Calculated properties

Q: What does PET-MAD-S 1.6 (machine-learned potential) give for the (11-20) surface of PbSnO3 (R-3c) (5.8 Å film)?
A: The surface formation energy is 0.49 J m⁻².

Task: estimate the DFT-r2SCAN result for the (110) surface plane of Ti-V-Fe-Co compound TiVFeCo (F-43m) (4.1-Å-thick slab) (remark: doubtful).
Answer: surface formation energy 2.23 J m⁻²

Task: estimate the DFT-r2SCAN result for the (001) surface plane of Ba-Sr compound BaSr (I4_1/amd) (9.6-Å-thick slab).
Answer: surface formation energy 0.36 J m⁻²

Task: estimate the PET-OMat-S (machine-learned potential) result for the (10-10) surface plane of MgCuSb (magnesium copper antimonide) (P6_3mc) (7.5-Å-thick slab).
Answer: surface formation energy 0.78 J m⁻²